Computed values

An N atom (bonded to 2 H and N) of intact adsorbed N2H4 on bare (0001) surface of α-Al<sub>2</sub>O<sub>3</sub> (adsorbate coverage of 0.73 per nm²) was studied in r2SCAN on r2SCAN+rVV10 geometries, where its Bader charge of N (ground state) equals -0.76 e, its Bader charge of N (with the core hole, counting its charge) equals -0.87 e and its adsorbate's gain of Bader electrons with the core hole (which overstates the charge transfer) equals 0.13. the gas-phase reaction Sc(vinyl)3 → ScH(vinyl)2 + C2H2 was studied in PBE0-D3(BJ), where its magnitude of the transition state's imaginary frequency equals 369 cm-1, its C-H distance in the transition state (breaking bond) equals 2.082 Å, its Sc-C distance in the transition state (breaking bond) equals 2.426 Å and its Sc-H distance in the transition state (forming bond) equals 1.862 Å. the gas-phase reaction Se(NHMe)2 → SeH(NHMe) + HN=CH2 was studied in ωB97M(2)//PBE0-D3(BJ) (remark: not checked against measurements), where its activation enthalpy at 298 K (one step) equals 214.3 kJ/mol. Within HISS, an N DB with three Ga back bonds near the Si<sub>3</sub>N<sub>4</sub>/GaN interfaces on the polar faces (0.8 Å into the GaN from interface 2, the N face, (000-1), of GaN against Si3N4, total charge +1, reaction: N-H + H on an anion → bare N + H2) (remark: one path at one site in one model; the end was held apart, and is no minimum; a lower spin state wasn't relaxed; not checked against measurements) is found to have a reaction energy (final less initial state) of 5.84 eV. A substrate-free layer, 0.67 nm thick, parallel to the (110) plane of Rh [Fm-3m] (5 layers of atoms, upper face decorated with ordered chlorine adatoms (9.8 nm⁻²), J ∥ [001], T = 300 K) was studied in r2SCAN (remark: not checked against measurements; magnetic here, unlike the bulk, perhaps spuriously; functionals differ widely on its moments; the adsorbed atoms are so close that they probably repel and overlap), where its ballistic conductance per width (Fermi level shifted by -0.2 eV) equals 11.3 G₀/nm, its ballistic conductance per width (Fermi level shifted by -0.1 eV) equals 11.5 G₀/nm, its ballistic conductance per width (Fermi level shifted by +0.1 eV) equals 11.9 G₀/nm and its ballistic conductance per width (Fermi level shifted by +0.2 eV) equals 11.6 G₀/nm. A Hf atom (bonded to 7 O at 1.95 to 2.81 Å; 1.2 Å into the orthorhombic HfO2 from the interface) in a stack of amorphous Al<sub>2</sub>O<sub>3</sub> with an orthorhombic HfO<sub>2</sub>(100) overlayer was studied in HSE06 ΔSCF (remark: atoms' shifts narrowly missed their lab check; one small model of the interface; the frozen core made Hf's shifts 21% too large in test molecules), where its core-level Hf 4f binding-energy shift (relative to the mean line inside the orthorhombic HfO2) equals -0.12 eV. A substitutional B impurity at the N site in wurtzite AlN (defect charge -2, conc. 1E20 cm-3, w/o free-carrier scattering, directional avg.) was studied in PBEsol (partly with r2SCAN force constants) + T-matrix and Boltzmann transport (remark: the same calculation in r2SCAN missed its lab check on dopants that give free carriers; the defect's scattering is probably a little low; the change in the bonds probably reaches beyond the atoms calculated), where its lattice thermal conductivity at 200 K equals 239 W/(m K), its lattice thermal conductivity at 400 K equals 125 W/(m K) and its lattice thermal conductivity at 600 K equals 86.1 W/(m K). The reaction [C4H9S]* + HfI4 → I* + [C4H9S]HfI3 at a full inhibitor layer of butanethiol (bound by BuSH + OH* → C4H9S* + H2O; 3.3 per nm²) on amorphous HfO2 with 6.7 OH per nm² (1.19 nm² cell) was studied in rev-vdW-DF2//r2SCAN+rVV10 (remark: not checked against measurements; one patch of a glass that a learned potential made), where its reaction energy (from the separated reactants to the separated products) equals 0.05 eV. the aqueous cleavage of the Si-Si bond of SiH2F-SiH3 (a cluster model of silicon) by OH⁻ (3 further explicit waters, etchant at 1 mol/L, an alternative to the lowest path found, associative path) was studied in r2SCAN-D4/SMD//B3LYP-D4 (remark: this method missed its lab check; rough, as a constrained structure stands in for a saddle), where its Gibbs energy barrier at 25 °C (largest rise from the reactants or any minimum reached first) equals 35.1 kJ/mol. Within HSE06-D3(BJ) on r2SCAN+rVV10 geometries, a bilayer of H-MoSTe (S-Mo-Te from the bottom) on MoSe2 midway between AbA BcB and AbA CaC stacking (stacking order: bottom → top, anions: uppercase, in-plane lattices: strained to match) (remark: not checked against measurements) is found to have an electrostatic potential step (vacuum above minus below) of 1532.7 mV. The band of the Si-N stretch of NH2 bonded to Si (mixed with the motion of the slab's own bonds; one mode per cell) at the reacting site after the step N-MoF5* + NH3 → N-MoF4(NH2)* + HF (earlier: MoF6 binds at N-H and loses F as HF; one surface proton had also moved) on β-Si<sub>3</sub>N<sub>4</sub>(0001) functionalized with NH<sub>2</sub> at 6.0/nm² and NH at 6.0/nm² (in-plane cell area of 1.5 nm²) was studied in r2SCAN+rVV10 (remark: the product may have lower forms), where its mean length of the stretching bonds equals 1.725 Å and its Cartesian force constant between the bond's two atoms (along the bond) equals 20.6 eV/Å². Within HSE06 on r2SCAN+rVV10 geometries, orthorhombic antipolar Hf<sub>0.5</sub>Zr<sub>0.5</sub>O<sub>2</sub> (space group No. 61, Pbca) containing gadolinium on 6.25% of its cation sites and charge-balancing oxygen vacancies on 1.56% of its O sites (on a (111) polar-phase template at -1% epitaxial strain, in its own energetically favored orientation, one Hf<sub>15</sub>Zr<sub>15</sub>Gd<sub>2</sub>O<sub>63</sub> quasirandom configuration) (remark: not checked against measurements; 4f levels left out) is found to have a highest filled level relative to the polar Pca21 film's (aligned at the anions) of -0.09 eV and a lowest empty level relative to the polar Pca21 film's (aligned at the anions) of 0.03 eV. Within r2SCAN+rVV10, a freestanding ZrO<sub>2</sub> membrane with (001) faces and 6 cation layers, derived from the polar oIII polymorph (Pca2_1) (polar axis c, in-plane lattice relaxed, with areas as cut, with 1 × (OH⁻ added on the positive face and H⁺ added on the negative face) per 27 Å² cell) (remark: not checked against measurements; sensitive to the arrangement of H; the k-mesh can miss a band edge) is found to have an electron affinity (from the bulk band edge, polarization's positive face) of 2.33 eV and an electron affinity (from the bulk band edge, polarization's negative face) of 2.32 eV. Within PBEsol, a 3-atom Sb cluster on W(110) (lowest form found, unreacted with the surface) (remark: the same calculation in r2SCAN+rVV10 missed its lab check) is found to have a binding energy per atom against isolated adatoms (positive if bound) of -0.13 eV, an energy to detach one atom as an isolated adatom of -0.22 eV and a binding energy per atom against free atoms (positive if bound) of 4.92 eV. Within transition-state theory on HSE06-D3(BJ)//r2SCAN+rVV10, MoO2Cl2 adsorbed on a full inhibitor layer of ethanol (bound by EtOH + OH* → C2H5O* + H2O; 4.7 per nm²) on amorphous Ta<sub>2</sub>O<sub>5</sub> surface bearing 4.7 OH groups per nm² (A = 1.27 nm² per cell) (remark: not checked against measurements; one patch of a glass that a learned potential made; the slab has a lower form; with estimated vibrations) is found to have a Arrhenius activation energy of molecular desorption (400 °C) of 0.91 eV, a log10 of the rate constant of molecular desorption in s⁻¹ (250 °C) of 10.1 and a log10 of the rate constant of molecular desorption in s⁻¹ (400 °C) of 12.0. Within LAK on r2SCAN geometries, a Ga atom (bonded to 4 O at 1.82 to 1.88 Å) in a-InGaZnO (In:Ga:Zn = 2:2:1) (no defects, quench #7) (remark: such values missed their lab check; a learned potential made the glass) is found to have a quadrupole coupling C_Q of ⁷¹Ga of 16.3 MHz. Within vdW-DF2, SiH3(NEt2) adsorbed on bare Ru(0001) (coverage 0.99 per nm², reacted: split into SiC4H10N (on Ru) and 3 × H (on Ru), 2 Si-H and 1 C-H bonds opened) (remark: the same calculation in r2SCAN+rVV10 missed its lab check) is found to have a reactive adsorption energy from the gas (negative if exothermic) of -1.64 eV. Within PBE0-D3(BJ), gaseous CoCp(CO)(thf) (thf: tetrahydrofuran) (remark: a ground state's spin is unsure) is found to have an energy of the broken-symmetry singlet relative to the triplet of 33.6 kJ/mol. Within PBEsol, sulfur substituted for aluminum at the coincidence-site-lattice (CSL) interface of NiAl(110) and Ru(0001) (solute coverage 1 atom per 0.93 nm², 8:15 coincidence cell, 30° rotation, Ru strained -0.2% and -2.2%) (remark: not checked against measurements; an idealized interface, with no sites tried inside the Ru) is found to have a segregation energy from a substitutional site in bulk NiAl (negative if bound) (most stable site) of -0.83 eV. Within HSE06 on r2SCAN geometries, an O atom (neighbours Zn at 1.93 Å (which has 4 O), Zn at 1.94 Å (4 O), Zn at 1.96 Å (4 O), Zn at 2.06 Å (5 O); 3.55 Å from the defect) at an O vacancy (charge 0; the missing O was bonded to 4 Zn; nearest metals Zn at 1.5 Å, Zn at 1.6 Å, Zn at 2.3 Å, Zn at 2.4 Å and Zn at 3.6 Å) in amorphous Ga-Zn mixed oxide with a molar Ga-to-Zn ratio of 1:5 (remark: such values missed their lab check; a learned potential made the glass) is found to have a quadrupole coupling C_Q of ¹⁷O of -2.15 MHz and a field-gradient asymmetry η of 0.81. Within PBEsol, a single fluorine adatom on a bare GaN(10-10) surface (remark: not checked against measurements) is found to have an adsorption energy from the free atom (negative if bound) of -3.943 eV. Within LDA, the P21/c monoclinic phase of HfO<sub>2</sub> with N dopants at 3.12% of anion sites and charge-neutralizing O vacancies at 1.56% of sites (Hf<sub>32</sub>O<sub>61</sub>N<sub>2</sub> cell at its equilibrium lattice parameters) (remark: not checked against measurements) is found to have an energy relative to the polar Pca21 phase of -56.6 meV per formula unit. the dissociation of gas-phase GaCl<sub>2</sub>Br⁺ into GaClBr⁺ and Cl was studied in ωB97M-V//ωB97X-D3(BJ) (remark: not checked against measurements), where its dissociation energy at 0 K equals 1.22 eV. Within r2SCAN+rVV10, the reaction Si-O + CH3OH → Si-OCH3 + H-O of one molecule with one Si-O bond in amorphous SiO2 (at one 1.64 Å bond picked for a low transition state, with the attacked Si bonded to 4 O, and the leaving O to 2 Si at an angle of 128° to the bond, at the transition state) (remark: a learned potential made the glass) is found to have a Bader charge of the attacked Si of 3.26 e, a Bader charge of the leaving O of -1.54 e, a Bader charge of the molecule's O of -1.36 e and a Bader charge of the transferred H of 0.66 e.